Computed values

The (11-20) surface of LaIrZn in P-6m2 (4.3 Å film) was studied in PBEsol (remark: doubtful), where its N(E) within ~0.2 eV of EF equals 0.366 states/eV per atom.
Within PBEsol, MoTa5 in #164 is found to have a N(E) within ~0.2 eV of EF of 1.074 states/eV per atom, an isotropic shear modulus μ (Hill approximation) of 67.52 GPa, a Hill-averaged Young's modulus of 183.6 GPa, an elastic stiffness c11 of 304.9 GPa, an elastic stiffness c12 of 176.9 GPa and an elastic stiffness c13 of 174.8 GPa.